r2SCAN meta-GGA run on 3C-SiC (F-43m) with Se on 3.12% of the C sites (1.5×10²¹ cm⁻³), periodic array of neutral dopants, at the undoped r2SCAN lattice, no spin-orbit coupling (remark: not checked against measurements) finished: spectral weight retained by the unfolded band at EF = 61 %, Se character of the band at the Fermi surface = 4.1 %, host band weight on the substitution site before doping (at the Fermi surface) = 0.9 %
TASK on r2SCAN+rVV10 geometries run on 2H-MoS2 (P63/mmc) with Re on 3.12% of the Mo sites (5.8×10²⁰ cm⁻³), bulk layered crystal, periodic array of neutral dopants, at the undoped r2SCAN+rVV10 lattice, no spin-orbit coupling (remark: not checked against measurements) finished: spectral weight retained by the unfolded band at EF = 70 %, Re character of the band at the Fermi surface = 12 %, host band weight on the substitution site before doping (at the Fermi surface) = 2.3 %